Computed values

[DFT (PBEsol)] α-cristobalite SiO₂(101) surface with 4.9 single silanol groups per nm², band of the Hf-O stretch of O bonded to Hf and Mg (one mode per cell) at the reacting site after the step Mg-O-H* + Hf(NMe2)4 → Mg-O-Hf(NMe2)3* + HNMe2 (earlier: MgCp2 binds at O-H and loses Cp as CpH, then H2O replaces the grafted group's Cp with OH, releasing CpH), lateral cell size 1.6 nm² (remark: such values missed their lab check in r2SCAN+rVV10; the product may have lower forms): harmonic vibrational frequency = 730 cm^-1